DFT results

The N_O-V_Al complex in θ-Al2O3 (space group C2/m) (charge -3, spin 1/2, on the Al site with 4 O at a mean 1.77 Å and the O site with 3 Al at a mean 1.83 Å, about Cs symmetry, nucleus: N with 2 Al at 1.92 Å, part of the defect and with the most spin) was studied in HSE06 hybrid DFT, where its smallest-magnitude principal value of the ¹⁴N hyperfine tensor equals -5.31 MHz, its intermediate-magnitude principal value of the ¹⁴N hyperfine tensor equals -6.05 MHz, its ¹⁴N hyperfine A-tensor eigenvalue with the largest absolute value equals 115 MHz and its core-polarization contribution to the ¹⁴N isotropic hyperfine coupling constant equals -40.6 MHz. Within HSE06 hybrid DFT, the N_B-V_B complex in hexagonal BN (at the measured lattice, charge +1, spin 1, about C2v symmetry, nucleus: N with 2 N at 1.36 to 1.39 Å, part of the defect and with the most spin, mean of 2 alike) is found to have a smallest-magnitude principal value of the ¹⁴N hyperfine tensor of -0.06 MHz, an intermediate-magnitude principal value of the ¹⁴N hyperfine tensor of 0.46 MHz, a ¹⁴N hyperfine A-tensor eigenvalue with the largest absolute value of 54.8 MHz and a core-polarization contribution to the ¹⁴N isotropic hyperfine coupling constant of -18.1 MHz. Within HSE06 hybrid DFT, the Mn_Ga-Li_i complex in GaN (charge 0, spin 5/2, about Cs symmetry, nucleus: N with 1 Li at 1.94 Å, 3 Ga at 1.94 to 1.95 Å and 1 Mn at 2.15 Å, 2.15 Å from the atom with the most spin) is found to have a smallest-magnitude principal value of the ¹⁴N hyperfine tensor of 2.16 MHz, an intermediate-magnitude principal value of the ¹⁴N hyperfine tensor of 2.26 MHz, a ¹⁴N hyperfine A-tensor eigenvalue with the largest absolute value of 3.38 MHz and a core-polarization contribution to the ¹⁴N isotropic hyperfine coupling constant of -0.27 MHz. Within HSE06 hybrid DFT, Cd on Al's site in wurtzite AlN (space group P63mc) (charge +1, spin 1, about C1 symmetry, nucleus: N with 3 Al at 1.85 to 1.90 Å and 1 Cd at 2.11 Å, 3.47 Å from the atom with the most spin) is found to have a smallest-magnitude principal value of the ¹⁴N hyperfine tensor of -2.92 MHz, an intermediate-magnitude principal value of the ¹⁴N hyperfine tensor of -4.21 MHz, a ¹⁴N hyperfine A-tensor eigenvalue with the largest absolute value of 17.9 MHz and a core-polarization contribution to the ¹⁴N isotropic hyperfine coupling constant of -7.77 MHz.